Within rev-vdW-DF2//r2SCAN+rVV10, the reaction O-H* + SiMe3(NMe2) → O-SiMe3* + HNMe2 (first ligand exchange) on dried amorphous SiO2, with strained, exposed Si and 1.4 free OH per nm² (1.45 nm² cell) (remark: r2SCAN+rVV10 missed its lab check on barriers; a more strongly bound state lies off this path; one patch of a glass that a learned potential made) is found to have a barrier height referenced to the adsorbed state of 0.53 eV and an overall reaction barrier, maximum energy rise from any state to a subsequent state, including product desorption of 0.53 eV. Within optB88-vdW//r2SCAN+rVV10, the reaction O-H* + Ru(EtCp)2 → O-Ru(EtCp)* + EtCpH (Ru(EtCp)2 = bis(ethylcyclopentadienyl)ruthenium) at a full inhibitor layer of aniline (bound by aniline + OH* → C6H6N* + H2O; 4.5 per nm²), less one molecule per cell, on amorphous Al2O3 with 7.2 OH per nm² (1.11 nm² cell) (remark: not checked against measurements; a surface atom is drawn up, over an unknown barrier; crowded by its periodic images; from a constrained structure, not a true saddle; one patch of a glass that a learned potential made; the slab has a lower form) is found to have a surface reaction barrier starting from the adsorbed state of 4.43 eV. Within HSE06-D3(BJ)//r2SCAN+rVV10, the reaction O-H* + O-Hf(C5H5)(NMe2)2* → (O)2Hf(C5H5)(NMe2)* + HNMe2 (later ligand exchange; following O-H* + HfCp(NMe2)3 → O-Hf(C5H5)(NMe2)2* + HNMe2; the grafted Hf is bonded to two O of the surface) on hydroxylated ZrO2 (monoclinic) (-111), 4.5 bridging OH/nm^2 (1.33 nm² cell) (remark: r2SCAN+rVV10 missed its lab check on barriers) is found to have a forward activation energy of 0.43 eV, a reverse barrier height with respect to the products in their adsorbed state of 0.47 eV and an overall reaction barrier, maximum energy rise from any state to a subsequent state, including product desorption of 0.45 eV. Within optB88-vdW//r2SCAN+rVV10, the reaction N-[C4H8O]* + Ru(EtCp)(dmpd) → N-Ru(EtCp)* + [C4H8O]dmpd* (Ru(EtCp)(dmpd) = (2,4-dimethylpentadienyl)(ethylcyclopentadienyl)ruthenium) at a full inhibitor layer of butanal (bound by butanal → C4H8O*; 0.9 per nm²) on amorphous Si3N4 film surface with NH2 and NH site densities of 4.3 and 4.3 nm⁻², respectively (1.16 nm² cell) (remark: not checked against measurements; crowded by its periodic images; from a constrained structure, not a true saddle; its edge-sharing tetrahedra may be unusually reactive; one patch of a glass that a learned potential made; the slab has a lower form) is found to have a surface reaction barrier starting from the adsorbed state of 6.37 eV.